Simulation summary

According to DFT-r2SCAN, Al on Si's site next to Ti on Si's site in beta-Si3N4 (space group P63/m) has a binding energy of the complex (energy released on pairing) for Al_Si^-1 + Ti_Si^0 -> (Al_Si–Ti_Si)^-1 of 0.01 eV and a binding energy of the complex (energy released on pairing) for Al_Si^-1 + Ti_Si^-1 -> (Al_Si–Ti_Si)^-2 of -0.65 eV.
According to r2SCAN+rVV10 with HSE06 band edges, F on the Se site in In6Se7 (space group P21/m, No. 11) (site 2e, (x, y, z) = (0.16, 0.25, 0.49), μ limit with the lowest defect E_form) has a defect formation energy at mid-gap of 0.51 eV.